Computed values

BAs (110) [F-43m] on CuAlO$_2$ (01-12) [R-3m] by r²SCAN+rVV10 with HSE06 band edges → band offset VBM(BAs) − VBM(CuAlO$_2$) 1.11 eV, band offset CBM(BAs) − CBM(CuAlO$_2$) -0.629 eV
GaPO$_4$ (0001) [P3$_1$21] on CdAs$_2$ (100) [I4$_1$22], fit 2 by r²SCAN+rVV10 with HSE06 band edges → band offset VBM(GaPO$_4$) − VBM(CdAs$_2$) -3.64 eV, band offset CBM(GaPO$_4$) − CBM(CdAs$_2$) 2.17 eV